Computed values

Q: What does PET-OMat-S (machine-learned potential) give for Ir2Rh3Ag (P3m1)?
A: The Voigt–Reuss–Hill shear modulus is 85.51 GPa, the aggregate Young's modulus Y (VRH) is 227.2 GPa, the elastic tensor component C11 is 393.0 GPa, the elastic tensor component C12 is 152.6 GPa, the elastic tensor component C13 is 137.5 GPa and the elastic tensor component C33 is 354.2 GPa.

Task: estimate the SevenNet-l3i5 (machine-learned potential) result for VCs₂Br₄I₂ (I4/mmm).
Answer: Voigt–Reuss–Hill shear modulus 2.94 GPa, aggregate Young's modulus Y (VRH) 7.70 GPa, elastic tensor component C11 11.26 GPa, elastic tensor component C12 4.27 GPa, elastic tensor component C13 5.10 GPa and elastic tensor component C33 9.14 GPa

Task: estimate the PET-OMat-S (machine-learned potential) result for CoPd₆Si₇ (P4/mmm).
Answer: Voigt–Reuss–Hill shear modulus 18.57 GPa, aggregate Young's modulus Y (VRH) 53.68 GPa, elastic tensor component C11 197.6 GPa, elastic tensor component C12 141.6 GPa, elastic tensor component C13 153.0 GPa and elastic tensor component C33 194.4 GPa

Task: estimate the r2SCAN+D3(BJ) result for HfZrS3Se (Pm).
Answer: Voigt–Reuss–Hill shear modulus 25.66 GPa, aggregate Young's modulus Y (VRH) 62.55 GPa and Hill-averaged Poisson ratio 0.219

Q: What does PET-OMat-S (machine-learned potential) give for Li₂NaCs₂Br₅ (P1̄)?
A: The Voigt–Reuss–Hill shear modulus is 3.89 GPa, the aggregate Young's modulus Y (VRH) is 10.04 GPa, the max. Γ phonon freq. (computed cell) is 350.8 cm⁻¹, the energy difference ΔE with respect to the C2/m ordered configuration is 27.33 meV atom⁻¹, the Hill-averaged Poisson ratio is 0.290 and the longitudinal sound speed in the polycrystalline material is 2.036 km/s.

Task: estimate the PET-OMat-S (machine-learned potential) result for K5Co2S4Br (I4mm).
Answer: Voigt–Reuss–Hill shear modulus 12.51 GPa, aggregate Young's modulus Y (VRH) 32.37 GPa, Hill-averaged Poisson ratio 0.294, longitudinal sound speed in the polycrystalline material 4.062 km/s, S-wave velocity of the polycrystalline material 2.194 km/s and Debye temperature from elastic constants 240.7 K

Q: What does PET-MAD-S 1.6 (machine-learned potential) give for NbHf₂B₆ (P6/mmm)?
A: The Voigt–Reuss–Hill shear modulus is 196.2 GPa, the aggregate Young's modulus Y (VRH) is 449.6 GPa, the elastic tensor component C11 is 478.0 GPa, the elastic tensor component C12 is 49.69 GPa, the elastic tensor component C13 is 121.3 GPa and the elastic tensor component C33 is 365.8 GPa.

Q: What does EAM (force field) give for Pt₅Co₃ (Pmm2)?
A: The Voigt–Reuss–Hill shear modulus is 40.37 GPa, the aggregate Young's modulus Y (VRH) is 113.6 GPa, the Hill-averaged Poisson ratio is 0.407, the longitudinal sound speed in the polycrystalline material is 3.818 km/s, the S-wave velocity of the polycrystalline material is 1.513 km/s and the Debye temperature from elastic constants is 214.0 K.

Task: estimate the PET-OMat-S (machine-learned potential) result for NiPt₂Fe (I4/mmm).
Answer: Voigt–Reuss–Hill shear modulus 110.1 GPa, aggregate Young's modulus Y (VRH) 278.0 GPa, elastic tensor component C11 288.1 GPa, elastic tensor component C12 140.0 GPa, elastic tensor component C13 151.9 GPa and elastic tensor component C33 297.3 GPa

Task: estimate the MEAM (force field) result for Ni₅Ti (C2/m).
Answer: Voigt–Reuss–Hill shear modulus 87.19 GPa, aggregate Young's modulus Y (VRH) 222.1 GPa, energy per atom referenced to the Cmmm structure 12.95 meV atom⁻¹, Hill-averaged Poisson ratio 0.273, longitudinal sound speed in the polycrystalline material 5.870 km/s and S-wave velocity of the polycrystalline material 3.278 km/s

Task: estimate the PET-OMAD-S (machine-learned potential) result for Ga₂In₃SbAs₄ (Cm).
Answer: Voigt–Reuss–Hill shear modulus 26.15 GPa, aggregate Young's modulus Y (VRH) 67.37 GPa, Hill-averaged Poisson ratio 0.288, theoretical Vickers hardness (H_v, empirical model) 3.949 GPa, longitudinal sound speed in the polycrystalline material 3.973 km/s and S-wave velocity of the polycrystalline material 2.168 km/s

Q: What does DFT-r2SCAN give for PtMn₂Cr (Fm3̄m)?
A: The Voigt–Reuss–Hill shear modulus is 49.38 GPa, the aggregate Young's modulus Y (VRH) is 132.2 GPa and the Hill-averaged Poisson ratio is 0.339.

Q: What does DFT-PBEsol give for Na2AuBi (Cmcm)?
A: The Voigt–Reuss–Hill shear modulus is 13.30 GPa, the aggregate Young's modulus Y (VRH) is 34.19 GPa, the Hill-averaged Poisson ratio is 0.285, the longitudinal sound speed in the polycrystalline material is 2.483 km/s and the S-wave velocity of the polycrystalline material is 1.361 km/s.

Task: estimate the MACE-MPA-0 (machine-learned potential) result for AlCo₃Fe₂ (P3̄m1).
Answer: Voigt–Reuss–Hill shear modulus 105.2 GPa, aggregate Young's modulus Y (VRH) 271.0 GPa, elastic tensor component C11 384.4 GPa, elastic tensor component C12 146.7 GPa, elastic tensor component C13 114.8 GPa and elastic tensor component C33 400.5 GPa

Q: What does MACE-MPA-0 (machine-learned potential) give for VNiCa₃O₆ (R3̄c)?
A: The Voigt–Reuss–Hill shear modulus is 59.34 GPa, the aggregate Young's modulus Y (VRH) is 153.3 GPa, the elastic tensor component C11 is 210.6 GPa, the elastic tensor component C12 is 91.97 GPa, the elastic tensor component C13 is 55.64 GPa and the elastic tensor component C33 is 277.7 GPa.

Q: What does DFT-r2SCAN give for SnPb₃S₄ (Cmmm)?
A: The Voigt–Reuss–Hill shear modulus is 32.61 GPa, the aggregate Young's modulus Y (VRH) is 82.37 GPa, the Hill-averaged Poisson ratio is 0.263, the longitudinal sound speed in the polycrystalline material is 3.837 km/s and the S-wave velocity of the polycrystalline material is 2.175 km/s.